PdNi2 (space group No. 164), (0001)-oriented surface, 12.4 Å film; r2SCAN+rVV10; theoretical VBM–CBM gap: 0.00 eV
MgZrCo4 (space group F-43m), Al substituting for Mg, 1 in 4; HSE06 hybrid DFT; DOS within ~0.4 eV of EF: 0.363 states/eV per atom; spin polarisation near the Fermi level: 7.05 %; largest on-site spin moment: 1.984 μB
BaCuBi (space group P-6m2), Ag substituting for Cu, 1 in 8; DFT-LDA; DOS within ~0.4 eV of EF: 0.362 states/eV per atom
TiTa5Nb2 (space group I4/mmm); WC; DOS within ~0.4 eV of EF: 1.437 states/eV per atom
BaLaPSe (space group R3m); r2SCAN meta-GGA; mean atomic volume: 32.1 Å3/atom
ordered Mg0.125Cd0.5Hg0.375S (space group No. 156), Sb replacing Hg (site 3 of 3), 1 in 9; AM05 (remark: doubtful: it includes the strain energy of another functional's geometry); energy of substitution: 1.59 eV
NbSnS2Se2 (space group No. 164), Bi replacing Sn, 1 in 4; rVV10; DOS within ~0.4 eV of EF: 0.407 states/eV per atom
Ba2Bi2S5 (space group No. 12), (100)-oriented surface, 11.8 Å film; r2SCAN meta-GGA; E_vac − E_VBM: 3.92 eV
Sr2ZnNAs (space group No. 11), (010)-oriented surface, 4.0 Å film; N12-SX; theoretical VBM–CBM gap: 1.47 eV
ZnAl3 (space group No. 123), (110)-oriented surface, 8.0 Å film; r2SCAN meta-GGA; DOS within ~0.2 eV of EF: 0.410 states/eV per atom
CsLaSTe (space group No. 160), (11-20)-oriented surface, 6.7 Å film; DFT (PBEsol); electron affinity (EA): 2.41 eV
hexagonal C40 TiSi2, (0001)-oriented surface, 6.5 Å film; HSE03; DOS within ~0.2 eV of EF: 0.613 states/eV per atom
Co2Pd3Ni4 (space group No. 12), (110)-oriented surface, 10.2 Å film; DFT-LDA; DOS within ~0.2 eV of EF: 1.387 states/eV per atom; spin polarisation near the Fermi level: -78.13 %; largest on-site spin moment: 1.994 μB
Pt3Ni4 (space group No. 160); DFT (PBEsol); magnetic moment: 0.51 Bohr magnetons per atom
ordered Cs0.5Rb0.5CaBi (space group No. 99), neutral missing Ca atom, 24-atom cell; r2SCAN+D4; net spin magnetic moment per cell: 2 μB; largest on-site spin moment: 0.285 μB
Mg2PdGa8 (space group No. 123), neutral missing Ga atom (site 1 of 3), 33-atom cell; r2SCAN meta-GGA; mean radial displacement of the defect's first coordination shell (positive outward): -0.173 Å; maximum host-atom displacement Δr_max: 1.234 Å
Au4Cu (space group No. 139), (110)-oriented surface, 8.1 Å film; rev-vdW-DF2; work function: 5.28 eV
Zr4InC2S (space group No. 187), neutral S-on-C antisite defect, 32-atom cell, from the pure elements; r2SCAN meta-GGA; formation energy: -0.30 eV
W2Mo9 (space group No. 12); DFT-LDA; DOS within ~0.4 eV of EF: 0.640 states/eV per atom
MoW2Pt6Cu3 (space group Cmmm); r2SCAN meta-GGA; DOS within ~0.4 eV of EF: 0.505 states/eV per atom; enthalpy of mixing ΔH_mix from the P4/mmm end members WPt2Cu and MoPt2Cu: -1.354 meV/atom
SrCoSeO6 (space group No. 149); r2SCAN meta-GGA; cell parameter a: 4.847 Å; unit cell dimension c: 5.440 Å; mass density: 4.825 g/cm^3; mean nearest-neighbor separation: 1.886 Å; smallest interatomic separation: 1.801 Å
Sc4Ge2O (space group No. 139); HSE06 hybrid DFT; DOS within ~0.4 eV of EF: 0.632 states/eV per atom
La4Ir8Si3Ge5 (space group C2); PET-MAD-S 1.6 (machine-learned potential); ΔEf: -0.97 eV/atom
RbSnCl3 (space group Amm2), (010) surface, 7.6 Å film; DFT (PBEsol) (remark: doubtful: the cells may differ in a second way, such as a distortion that only some of them made, so their differences needn't come from the stated change); E_vac − E_VBM: 5.72 eV
LiTlCl4 (space group No. 12), 2D slab, 1 layer; HSE06+D3; energy of cleavage: 0.14 J m-2
Fe5Co4Ni (space group No. 83), neutral Ni-on-Co antisite defect, 30-atom cell; DFT (PBEsol); DOS within ~0.4 eV of EF: 1.008 states/eV per atom; spin polarisation near the Fermi level: -68.29 %; net spin magnetic moment per cell: 62.41 μB; largest on-site spin moment: 2.694 μB
TiTaMnIr, (110) surface slab, about 9 Å thick, with Pt for the outermost Ir; r2SCAN meta-GGA; work function: 4.54 eV
MnTa2F12, sheet; HSE06 hybrid DFT; theoretical largest gap near EF: 5.506 eV; theoretical gap between the highest occupied and lowest unoccupied levels: 5.506 eV; largest on-site spin moment: 4.662 μB
W5Ta2Mo2 (space group No. 71); OFR2 (remark: doubtful: it includes the strain energy of another functional's geometry); ΔEf: -0.11 eV/atom
ordered Sn0.5Ge0.5 (space group No. 160), neutral missing Ge atom (site 1 of 4), 32-atom cell, Sn-rich; DFT (PBEsol); formation energy: 1.53 eV
SnCoGe (space group No. 216), In replacing Ge, 1 in 8; HSE06 hybrid DFT; DOS within ~0.4 eV of EF: 0.405 states/eV per atom
Co2PtNi3 (space group No. 166), (0001)-oriented surface, 12.4 Å film; r2SCAN meta-GGA; mean nearest-neighbor separation: 2.487 Å; geometric slab thickness excluding atomic radii: 10.46 Å; smallest interatomic separation: 2.471 Å